Computed values

triclinic C6H2B2Cl2Te4 (P-1), under an applied pressure of 2 GPa / rVV10 / volume: 18.5 Å³/atom
trigonal NaAgBaMnV2O8 (P3m1) / PET-OMat-S (machine-learned potential) / volume: 14.7 Å³/atom